Computed values

Ni₄Rh in I4/m was studied in r²SCAN + spin-orbit coupling, where its magnetic anisotropy constant equals -0.089 MJ/m³ and its magnetic anisotropy energy equals -0.0063 meV per magnetic atom.
VMoNi14 in P4/mmm was studied in r²SCAN + spin-orbit coupling, where its magnetic anisotropy constant equals -0.12 MJ/m³ and its magnetic anisotropy energy equals -0.032 meV per magnetic atom.